First-principles data

formula, system, theory, remark, result
wet chemical oxidation of the Si-Ge bond in SiGe (cluster model SiH2(OH)-Ge(GeH3)3) by aqueous H2O2, "reactants plus 3 explicit H2O, etchant conc. 1 M, multistep oxidative route", LC-ωPBE-D3(BJ)/SMD//B3LYP-D4, this method missed its lab check; the change with temperature is unreliable; ωB97M-V's barriers for Ge and SiGe are far above those from measured etch rates, log10 of the per-bond transition state theory rate in s⁻¹ at 80 °C in 1 M etchant -4.4
"aqueous Ge(OH)3-OGeH3 + OH⁻ reaction (Ge–O cleavage, GeO2 cluster model)", "with 3 extra explicit water molecules and 1 M etchant, via an associative route", r2SCAN-D4/SMD//B3LYP-D4, this method missed its lab check; the change with temperature is unreliable, log10 of the per-bond transition state theory rate in s⁻¹ at 80 °C in 1 M etchant 8.1
the aqueous cleavage of the Si-Ge bond of SiF3-GeH3 (a cluster model of SiGe) by water, "3 further explicit waters, in pure water, associative path", r2SCAN-D4/SMD//B3LYP-D4, this method missed its lab check; the change with temperature is unreliable; ωB97M-V's barriers for Ge and SiGe are far above those from measured etch rates, base-10 logarithm of the per-bond Eyring rate (s⁻¹) in neat water at 80 °C 1.8; base-10 logarithm of the per-bond Eyring rate (s⁻¹) in neat water at 160 °C 2.4
oxidative reaction of H2O2 with the Si–H bond of the silicon model cluster Si(SiH3)2(OH)–H in aqueous medium, "reactants plus 3 explicit H2O, etchant conc. 1 M, multistep oxidative route", ωB97M-V/C-PCM//B3LYP-D4, "this method missed its lab check; the change with temperature is unreliable; probably too high, as this functional overestimates saddles with a long O-O bond", log10 of the per-bond transition state theory rate in s⁻¹ at 80 °C in 1 M etchant -8.0
"H3PO4-assisted aqueous reaction Si(NHSiH3)(OSiH3)(OH)-OSiH3 + H2O (Si–O cleavage, Si oxynitride cluster model)", "with 3 extra explicit water molecules and 1 M etchant, via an associative route", PBE0-D3(BJ)/SMD//B3LYP-D4, this method missed its lab check; the change with temperature is unreliable, log10 of the per-bond transition state theory rate in s⁻¹ at 80 °C in 1 M etchant -0.8; log10 of the per-bond transition state theory rate in s⁻¹ at 160 °C in 1 M etchant -0.3
"Si(OH)2F-NHSiH3 + H2O reaction in aqueous solution (Si–N cleavage, silicon nitride cluster model)", "3 additional explicit water molecules, pure water, associative mechanism", r2SCAN-D4/SMD//B3LYP-D4, this method missed its lab check; the change with temperature is unreliable; ωB97M-V's Si-N barriers are far below those from measured etch rates, base-10 logarithm of the per-bond Eyring rate (s⁻¹) in neat water at 80 °C 5.0; base-10 logarithm of the per-bond Eyring rate (s⁻¹) in neat water at 160 °C 4.6
"SiHF-Si bond cleavage on model Si(100) (edge of a Si10 cage, H caps, etchant: HF2⁻, solvent: water)", "with 3 extra explicit water molecules and 1 M etchant, via an associative route", LC-ωPBE-D3(BJ)/SMD//B3LYP-D4, "this method missed its lab check; the change with temperature is unreliable; B3LYP-D4 and ωB97M-V disagree, so the saddle may be misplaced", log10 of the per-bond transition state theory rate in s⁻¹ at 80 °C in 1 M etchant -2.2
the aqueous cleavage of the Ge-H bond of GeH(SiH3)F-H (a cluster model of SiGe) by water, "3 further explicit waters, in pure water, associative path", DLPNO-CCSD(T)/CBS//B3LYP-D4 plus ωB97M-V/SMD solvation, this method missed its lab check; the change with temperature is unreliable; ωB97M-V's barriers for Ge and SiGe are far above those from measured etch rates, base-10 logarithm of the per-bond Eyring rate (s⁻¹) in neat water at 80 °C -11.5; base-10 logarithm of the per-bond Eyring rate (s⁻¹) in neat water at 160 °C -8.5
aqueous cleavage of the Si-O bond of SiF2-O in the ring SiF2O(SiH2O)4 (a cluster model of SiO2) by acid hydrolysis with H3O⁺, "with 3 extra explicit water molecules and 1 M etchant, via an associative route", LC-ωPBE-D3(BJ)/SMD//B3LYP-D4, "this method missed its lab check; the change with temperature is unreliable; probably too high, as the hydronium must stay beside the bond", log10 of the per-bond transition state theory rate in s⁻¹ at 80 °C in 1 M etchant -0.6; log10 of the per-bond transition state theory rate in s⁻¹ at 160 °C in 1 M etchant -0.2
the aqueous cleavage of the Ga-N bond of [Ga(OH)3-NH2]⁻ (a cluster model of GaN in an alkali) by H3PO4, "3 further explicit waters, etchant at 1 mol/L, a path on which the metal first binds the new group", PBE0-D3(BJ)/SMD//B3LYP-D4, "this method missed its lab check; the change with temperature is unreliable; the metal has fewer neighbors than in many solids, so may react far more easily than its film; the metal may hold too few waters; ωB97M-V's barriers on metals are below measured ones", log10 of the per-bond transition state theory rate in s⁻¹ at 80 °C in 1 M etchant 7.1; log10 of the per-bond transition state theory rate in s⁻¹ at 160 °C in 1 M etchant 8.1
B–F bond cleavage in [BF3-F]⁻ by OH⁻ in aqueous solution, "adduct-free direct pathway, 1 M etchant, 3 added explicit waters", r2SCAN-D4/SMD//B3LYP-D4, this method missed its lab check; the change with temperature is unreliable; continuum solvation is poor at so high a charge, log10 of the per-bond transition state theory rate in s⁻¹ at 80 °C in 1 M etchant -15.5
the aqueous cleavage of the Si-H bond of Si(SiH3)3-H (a cluster model of silicon) by HF2⁻, "3 further explicit waters, etchant at 1 mol/L, associative path", DLPNO-CCSD(T)/CBS//B3LYP-D4 plus ωB97M-V/SMD solvation, this method missed its lab check; the change with temperature is unreliable, log10 of the per-bond transition state theory rate in s⁻¹ at 80 °C in 1 M etchant -2.4
aqueous cleavage of the Si-O bond of SiH(OH)2-OSiH3 (a cluster model of hydrogen silsesquioxane) by acid hydrolysis with H3O⁺, "with 3 extra explicit water molecules and 1 M etchant, via an associative route", ωB97M-V/C-PCM//B3LYP-D4, "this method missed its lab check; the change with temperature is unreliable; probably too high, as the hydronium must stay beside the bond", log10 of the per-bond transition state theory rate in s⁻¹ at 80 °C in 1 M etchant -1.0; log10 of the per-bond transition state theory rate in s⁻¹ at 160 °C in 1 M etchant -0.3
the aqueous cleavage of the V-O bond of VO(OH)2-OVO(OH)2 (a cluster model of V2O5) by water, "3 further explicit waters, in pure water, hydrolysis", r2SCAN-D4/SMD//B3LYP-D4, "this method missed its lab check; the change with temperature is unreliable; the metal has fewer neighbors than in many solids, so may react far more easily than its film; the metal may hold too few waters; ωB97M-V's barriers on metals are below measured ones; forms with a further bridge, which can be much lower, were left out", base-10 logarithm of the per-bond Eyring rate (s⁻¹) in neat water at 80 °C 2.2; base-10 logarithm of the per-bond Eyring rate (s⁻¹) in neat water at 160 °C 2.2
the aqueous cleavage of the Si-Si bond of Si(OSiH3)3-SiH3 (a cluster model of silicon under its native oxide) by HF2⁻, "3 further explicit waters, etchant at 1 mol/L, associative path", LC-ωPBE-D3(BJ)/SMD//B3LYP-D4, "this method missed its lab check; the change with temperature is unreliable; B3LYP-D4 and ωB97M-V disagree, so the saddle may be misplaced", log10 of the per-bond transition state theory rate in s⁻¹ at 80 °C in 1 M etchant -3.1
Si–O bond cleavage in Si(OH)3-OSn(OH)3 (tin silicate cluster model) by HF with H3O⁺ in aqueous solution, "microsolvated by 3 additional H2O, c(preassociated etchant) = 1 mol/L, associative path", LC-ωPBE-D3(BJ)/SMD//B3LYP-D4, "this method missed its lab check; the change with temperature is unreliable; the metal has fewer neighbors than in many solids, so may react far more easily than its film; the metal may hold too few waters; forms with a further bridge, which can be much lower, were left out", lg(k/s⁻¹) per bond from Eyring theory at 80 °C and c(preassociated etchant) = 1 mol/L 5.7